With LAK on r2SCAN geometries, we obtain for an O atom (bonded to 2 In and 1 Ga at 1.92 to 2.14 Å) in amorphous indium gallium oxide with an atomic In:Ga ratio of 2:1 (defect-free, quenched sample 3) (remark: such values missed their lab check; a learned potential made the glass) a ¹⁷O quadrupole coupling C_Q (eQV_zz/h) of 3.30 MHz. Calculations on an O atom (bonded to 2 In and 1 Zn; 3.97 Å from the defect) at interstitial H (charge +1; as a hydroxyl; nearest metals Ga at 2.4 Å, Zn at 2.4 Å, Ga at 2.9 Å, Zn at 3.0 Å and In at 3.3 Å) in amorphous oxide with a metal composition of In:Ga:Zn = 2:1:2 with HSE06 on r2SCAN geometries (remark: such values missed their lab check; a learned potential made the glass) yield a ¹⁷O quadrupole coupling C_Q (eQV_zz/h) of 5.43 MHz.